D019 Ir3Mo, -1.5% biaxial strain in the (0001) plane, other dimensions held by BLYP (remark: doubtful: the average over energy may be far from the value at the Fermi level itself, and can even change the other way) -> DOS within ~0.2 eV of EF 0.604 states/eV per atom